silicon, pair made of substitutional Zn and substitutional Zn, charge +1, spin 1/2, about C2h symmetry, nucleus: Si with 4 Si at 2.35 to 2.36 Å, 3.82 Å from the atom with the most spin, mean of 2 alike by DFT-HSE06 (remark: probably depends on the cell's size; sensitive to the k-mesh) -> site spin magnetisation (Voronoi-cell integration) 0.015 electrons, s-orbital spin population in the atom's PAW sphere 0.001 electrons, integrated p spin density inside the atomic PAW sphere 0.007 electrons
aqueous cleavage of the Si-O bond of Si(C3H7)(OH)2-OSiH3 (a cluster model of a low-k film or a silane's monolayer) by water, +3 explicit H2O, pure H2O, associative by PBE0-D3(BJ)/SMD//B3LYP-D4 (remark: this method missed its lab check) -> overall free-energy barrier ΔG‡ (25 °C, largest climb from the reactants or any earlier minimum) 109.9 kJ/mol, log₁₀(k_TST/s⁻¹) per bond (pure H₂O, 25 °C) -6.5
gas-phase reaction B(OtBu)3 + HF → BF(OtBu)2 + tBuOH by transition-state theory on CCSD(T)//PBE0-D3(BJ) (remark: not checked against measurements; the barrier from the reactants' complex may be much higher) -> log10 of the pseudo-first-order rate coefficient (s⁻¹) at 200 °C under 100 Pa of the co-reactant -5.5, log10 of the pseudo-first-order rate coefficient (s⁻¹) at 300 °C under 100 Pa of the co-reactant -4.1, log10 of the pseudo-first-order rate coefficient (s⁻¹) at 400 °C under 100 Pa of the co-reactant -3.0
hydroxylated monoclinic HfO2(-111) surface (2.3 terminal OH/nm², 2.3 bridging OH/nm²), Cl atom (in Cl5Si2; bonded to Si; one of 3 alike) of the adsorbed product of the step O-H* + Si2Cl6 → O-Si(SiCl3)Cl2* + HCl (SiCl3 = trichlorosilyl), at a coverage of 0.76/nm² by r²SCAN ΔSCF on r²SCAN+rVV10 geometries (remark: its lab check passed, but had no case like this; the product may have lower forms) -> Cl 2p3/2 XPS peak position on a binding-energy scale zeroed at the adsorbate-free surface's vacuum level and calibrated with one measured line 204.33 eV